TiAg$_{2}$BaF$_{8}$ [P2/m]
functional: DFT (PBEsol)
remark: doubtful
m$_{h}$* (harmonic average over directions): 5.390 m_e

Li2MgSnSe2Te2 [C2]
functional: DFT (PBEsol)
remark: doubtful
m$_{h}$* (harmonic average over directions): 0.562 m_e

CdCu$_{2}$GeS$_{2}$Se$_{2}$ [Fmm2]
functional: r2SCAN meta-GGA
m$_{h}$* (harmonic average over directions): 0.473 m_e

Ca$_{2}$SrP$_{2}$ [P$\bar{3}$m1]
functional: DFT (PBEsol)
m$_{h}$* (harmonic average over directions): 0.678 m_e
VRH shear modulus G: 23.85 GPa
E$_{VRH}$: 60.53 GPa
c$_{11}$: 79.85 GPa
c$_{12}$: 36.22 GPa

Zn$_{3}$MgSTe$_{3}$ [Pm]
functional: rMGGAC
m$_{h}$* (harmonic average over directions): 0.365 m_e

magnesium gallium oxide [Cmcm]
functional: TASK
remark: doubtful
m$_{h}$* (harmonic average over directions): 1.602 m_e

FeLaSr$_{2}$O$_{6}$ [Fm$\bar{3}$m]
functional: r2SCAN meta-GGA
remark: not the ground state; doubtful
m$_{h}$* (harmonic average over directions): 1.809 m_e

Sc$_{2}$CsRbSe$_{4}$ [P$\bar{6}$m2]
functional: DFT-LDA
m$_{h}$* (harmonic average over directions): 0.433 m_e
VRH shear modulus G: 28.78 GPa
E$_{VRH}$: 72.02 GPa
c$_{11}$: 80.84 GPa
c$_{12}$: 29.84 GPa

Ga$_{2}$In$_{2}$As$_{2}$PSb [Cmm2]
functional: HSE06 hybrid DFT
m$_{h}$* (harmonic average over directions): 0.098 m_e
formation energy referenced to the Cmm2 phases of In$_{2}$Ga$_{2}$P$_{3}$Sb and In$_{2}$Ga$_{2}$As$_{3}$Sb: 2.560 meV per atom

Al4O4I3Br [Cm]
functional: r2SCAN+D3(BJ)
m$_{h}$* (harmonic average over directions): 0.450 m_e

GaAl$_{3}$Ca$_{2}$Te$_{8}$ [Pm]
functional: r2SCAN meta-GGA
m$_{h}$* (harmonic average over directions): 0.478 m_e
highest Gamma-point phonon wavenumber of the calculated cell: 356.8 1/cm
formation energy referenced to the Cccm phases of CaAl$_{2}$Te$_{4}$ and CaGa$_{2}$Te$_{4}$: 0.655 meV per atom

Rb2SnMg2Te4 [C2/m]
functional: r2SCAN meta-GGA
m$_{h}$* (harmonic average over directions): 0.668 m_e

In$_{2}$TlCsBr$_{4}$ [P2/m]
functional: AM05
remark: doubtful
m$_{h}$* (harmonic average over directions): 1.148 m_e

CsInS2 [R-3m]
functional: DFT-LDA
m$_{h}$* (harmonic average over directions): 0.646 m_e
VRH shear modulus G: 24.56 GPa
E$_{VRH}$: 63.88 GPa
c$_{11}$: 80.91 GPa
c$_{12}$: 39.13 GPa

AuRbSe [Cmcm], lattice fixed to that of CsAuSe
functional: DFT-LDA
m$_{h}$* (harmonic average over directions): 0.760 m_e

In$_{2}$LaSbTe$_{6}$ [Pm]
functional: r2SCAN+rVV10
m$_{h}$* (harmonic average over directions): 0.543 m_e